Simulation summary

Crystal	Space group	System	Functional	Result	experimental value
AlPd2La5	#69	Ge substituting for Al (Ge_{Al}), 1 out of 4	MACE-MPA-0 (machine-learned potential)	substitution energy -1.09 eV	-
SrCaO2	I41/amd	-	LMBJ	mean electron effective mass 0.67 m_e	-
Pb3Pd2NiLu3	#174	-	DFT-HSE06	volume 21.4 Å³/atom	-
In2Pd3La	#194	Cd substituting for In (Cd_{In}), x_Cd = 25%	DFT-HSE06	density of states within about 0.4 eV of the Fermi level 0.420 states/eV per atom	-
Al2Ga2PAs3	#25	Te substituting for As (Te_{As}) (site 1 of 2), 1 out of 12	r2SCAN+SOC	calculated widest gap near the Fermi level 1.352 eV; calculated gap between filled and empty levels 0.000 eV	-
ZnSe	#160	-	HSEsol	calculated smallest direct gap 2.227 eV	ZnSe (F-43m): band gap = 2.7 eV (bulk)
ScCu4ZnAl2	P4/mmm	Si substituting for Al (8-fold site), 1 in 8	DFT (LDA)	density of states within about 0.4 eV of the Fermi level 0.385 states/eV per atom	-
SrGeTeO6(11-20)	#149	10.2 Å thick film	DFT-PBEsol	ionization energy 6.87 eV	-